First-principles data

Compound & Case & Theory & Remark & Result \\
\hline
W-doped rutile GeO$_{2}$ (P42/mnm) with 6.25% of the Ge sites substituted (2.2×10²¹ cm⁻³) & periodic array of neutral dopants, undoped r2SCAN lattice, site symmetry mmm, no SOC & HSE06 on r2SCAN geometries & not checked against measurements; another form is close in energy, and other methods may prefer it & total magnetic moment per dopant 2 Bohr magnetons; W magnetic moment 1.55 Bohr magnetons; contribution of W's neighbours to the magnetic moment 0.04 Bohr magnetons \\
Si-substituted AlSb (F-43m, Al-site dopant fraction 6.25%, dopant concentration 1.1×10²¹ cm⁻³) & periodic impurity array (q = 0), undoped r2SCAN+rVV10 latt. params., w/o SOC & TASK on r2SCAN geometries & not checked against measurements & total magnetic moment per dopant 0.82 Bohr magnetons; Si magnetic moment 0.13 Bohr magnetons; contribution of Si's neighbours to the magnetic moment 0.21 Bohr magnetons \\
2H-MoTe$_{2}$:Br (P63/mmc, [Br] = 5.4×10²⁰ cm⁻³, 2.08% of Te sites) & bulk layered, fixed cell of the undoped crystal (r2SCAN+rVV10), periodic neutral dopants, mirror-only m site, SOC excluded & r2SCAN on r2SCAN+rVV10 geometries & not checked against measurements; another form is close in energy, and other methods may prefer it & total magnetic moment per dopant 0.99 Bohr magnetons; Br magnetic moment 0.01 Bohr magnetons; contribution of Br's neighbours to the magnetic moment 1.20 Bohr magnetons \\
4H-SiC:In (P63mc, 1.56% of Si sites, [In] = 7.6×10²⁰ cm⁻³) & ordered array of neutral impurities on hexagonal (h) sites, 4 nearest-neighbor C, pure host's r2SCAN lattice, local symmetry 3m, spin-orbit coupling neglected & HSE06 on r2SCAN geometries & not checked against measurements; another form is close in energy, and other methods may prefer it; its carriers are neither clearly free nor bound & total magnetic moment per dopant 1 Bohr magnetons; In magnetic moment 0.06 Bohr magnetons; contribution of In's neighbours to the magnetic moment 0.26 Bohr magnetons \\
2H-MoSe$_{2}$:F (P63/mmc, [F] = 3.2×10²⁰ cm⁻³, 1% of Se sites) & bulk layered, fixed cell of the undoped crystal (r2SCAN+rVV10), periodic neutral dopants, mirror-only m site, SOC excluded & LAK on r2SCAN+rVV10 geometries & not checked against measurements; another form is close in energy, and other methods may prefer it & total magnetic moment per dopant 1 Bohr magnetons; F magnetic moment 0.04 Bohr magnetons; contribution of F's neighbours to the magnetic moment 1.01 Bohr magnetons \\
Zn$_{2}$SnO$_{4}$ (P$_{4122}$), with 25% of Sn replaced by W (3.1 × 10^21 cm^-3) & periodic dopants in charge state q = 0, undoped lattice parameters from r2SCAN, w/o SOC & r²SCAN & not checked against measurements; dopant states pin the Fermi level, so the carrier count is an estimate & total magnetic moment per dopant 1.93 Bohr magnetons; W magnetic moment 1.48 Bohr magnetons; contribution of W's neighbours to the magnetic moment 0.08 Bohr magnetons \\
Zn$_{2}$SnO$_{4}$ (P$_{4122}$), with 12.5% of Sn replaced by Mo (1.5 × 10^21 cm^-3) & periodic dopants in charge state q = 0, undoped lattice parameters from r2SCAN, w/o SOC & LAK on r2SCAN geometries & not checked against measurements & total magnetic moment per dopant 2 Bohr magnetons; Mo magnetic moment 1.71 Bohr magnetons; contribution of Mo's neighbours to the magnetic moment 0.09 Bohr magnetons \\
3C-SiC (F-43m) with V on 3.12% of the C sites (1.5×10²¹ cm⁻³) & periodic array of neutral dopants, at the undoped r2SCAN lattice, site symmetry 3m, no spin-orbit coupling & HSE06 on r2SCAN geometries & not checked against measurements & total magnetic moment per dopant 3 Bohr magnetons; V magnetic moment 1.77 Bohr magnetons; contribution of V's neighbours to the magnetic moment 0.04 Bohr magnetons \\
2H-MoTe$_{2}$:F (P63/mmc, [F] = 5.4×10²⁰ cm⁻³, 2.08% of Te sites) & bulk layered, fixed cell of the undoped crystal (r2SCAN+rVV10), periodic neutral dopants, mirror-only m site, SOC excluded & LAK on r2SCAN+rVV10 geometries & not checked against measurements; another form is close in energy, and other methods may prefer it & total magnetic moment per dopant 1 Bohr magnetons; F magnetic moment 0.03 Bohr magnetons; contribution of F's neighbours to the magnetic moment 1.12 Bohr magnetons \\
Ga-substituted ZnTe (F-43m, Zn-site dopant fraction 6.25%, dopant concentration 1.1×10²¹ cm⁻³) & periodic impurity array (q = 0), undoped r2SCAN+rVV10 latt. params., w/o SOC & LAK on r2SCAN geometries & not checked against measurements; its carriers are neither clearly free nor bound & total magnetic moment per dopant 1 Bohr magnetons; Ga magnetic moment 0.27 Bohr magnetons; contribution of Ga's neighbours to the magnetic moment 0.39 Bohr magnetons \\
cubic BN (F-43m) containing 5.3×10²¹ cm⁻³ substitutional Ge on N sites (6.25% site fraction) & neutral dopant in a -43m configuration, repeated periodically, cell clamped at the dopant-free r2SCAN lattice, SO coupling ignored & r²SCAN & not checked against measurements; another form is close in energy, and other methods may prefer it; its carriers are neither clearly free nor bound & total magnetic moment per dopant 0.95 Bohr magnetons; Ge magnetic moment 0.28 Bohr magnetons; contribution of Ge's neighbours to the magnetic moment 0.24 Bohr magnetons \\
Mo-doped rutile GeO$_{2}$ (P42/mnm) with 6.25% of the Ge sites substituted (2.2×10²¹ cm⁻³) & periodic dopants in charge state q = 0, undoped lattice parameters from r2SCAN, w/o SOC & r²SCAN & not checked against measurements & total magnetic moment per dopant 2 Bohr magnetons; Mo magnetic moment 1.65 Bohr magnetons; contribution of Mo's neighbours to the magnetic moment 0.06 Bohr magnetons \\
2H-WSe$_{2}$ (P63/mmc) with 6.25% of the Se atoms replaced by F (2.0×10²¹ cm⁻³) & bulk layered, fixed cell of the undoped crystal (r2SCAN+rVV10), periodic neutral dopants, mirror-only m site, SOC excluded & r2SCAN on r2SCAN+rVV10 geometries & not checked against measurements; another form is close in energy, and other methods may prefer it & total magnetic moment per dopant 1 Bohr magnetons; F magnetic moment 0.04 Bohr magnetons; contribution of F's neighbours to the magnetic moment 0.81 Bohr magnetons \\
BAs (F-43m) with O on 3.12% of the As sites (1.1×10²¹ cm⁻³) & periodic array of neutral dopants, at the undoped r2SCAN lattice, site symmetry mm2, no spin-orbit coupling & r²SCAN & not checked against measurements; another form is close in energy, and other methods may prefer it & total magnetic moment per dopant 1 Bohr magnetons; O magnetic moment 0.03 Bohr magnetons; contribution of O's neighbours to the magnetic moment 0.41 Bohr magnetons \\